Computed values

With HSE06, we obtain for the C-C pair (C(Al)–C(Al)) in corundum (Al2O3) (charge +3, spin 1/2, about C1 symmetry, nucleus: O with 3 Al at 1.89 to 1.99 Å, with the most spin) a net p spin on the atom (in its PAW sphere) of 0.641 electrons.